Computed values

Formula  Symmetry  Theory  Result
Sr2RhAg3Sn4  P-4m2  r2SCAN meta-GGA  unscreened Drude plasma energy 4.92 eV; lowest unscreened intraband plasma energy over electric-field directions 2.10 eV; lowest plasmon frequency 11.61 eV; Q_LSP (−ε′/ε″) at 633 nm 0.98; opaque-surface solar absorptance α_sol 35 %; daylight transmittance of a 10 nm film 49 %
NiAs-type FeN  P63/mmc  r2SCAN meta-GGA  unscreened Drude plasma energy 2.51 eV; lowest unscreened intraband plasma energy over electric-field directions 2.39 eV; lowest plasmon frequency 10.54 eV; Q_LSP (−ε′/ε″) at 633 nm 0.24; opaque-surface solar absorptance α_sol 40 %; daylight transmittance of a 10 nm film 24 %
Sc₂OsRh  Fm-3m, no. 225  r2SCAN meta-GGA  unscreened Drude plasma energy 6.78 eV; lowest plasmon frequency 11.48 eV; Q_LSP (−ε′/ε″) at 633 nm 0.52; opaque-surface solar absorptance α_sol 41 %; daylight transmittance of a 10 nm film 44 %; average imaginary part of the interband relative permittivity (800–2500 nm) 14
MnFeZn2  I4/mmm  r2SCAN meta-GGA  unscreened Drude plasma energy 6.27 eV; lowest unscreened intraband plasma energy over electric-field directions 5.82 eV; lowest plasmon frequency 14.83 eV; Q_LSP (−ε′/ε″) at 633 nm 0.20; opaque-surface solar absorptance α_sol 38 %; daylight transmittance of a 10 nm film 31 %
Cu2Al3  R-3m  r2SCAN meta-GGA  unscreened Drude plasma energy 7.11 eV; lowest unscreened intraband plasma energy over electric-field directions 5.51 eV; lowest plasmon frequency 16.11 eV; Q_LSP (−ε′/ε″) at 633 nm 0.77; opaque-surface solar absorptance α_sol 22 %; daylight transmittance of a 10 nm film 15 %
AgAuSn₆  R-3, no. 148  r2SCAN meta-GGA  unscreened Drude plasma energy 6.81 eV; lowest unscreened intraband plasma energy over electric-field directions 6.70 eV; lowest plasmon frequency 12.54 eV; Q_LSP (−ε′/ε″) at 633 nm 1.3; opaque-surface solar absorptance α_sol 17 %; daylight transmittance of a 10 nm film 14 %
MoFe₂Ni₉  P4/mmm, no. 123  r2SCAN meta-GGA  unscreened Drude plasma energy 2.95 eV; lowest unscreened intraband plasma energy over electric-field directions 2.17 eV; Q_LSP (−ε′/ε″) at 633 nm 0.30; opaque-surface solar absorptance α_sol 32 %; daylight transmittance of a 10 nm film 12 %; energy width ΔE of the hyperbolic window 0.00 eV
La₂PdGa₃Al₄  P-4m2, no. 115  r2SCAN meta-GGA  unscreened Drude plasma energy 2.89 eV; lowest unscreened intraband plasma energy over electric-field directions 2.00 eV; lowest plasmon frequency 13.71 eV; Q_LSP (−ε′/ε″) at 633 nm 0.08; opaque-surface solar absorptance α_sol 39 %; daylight transmittance of a 10 nm film 17 %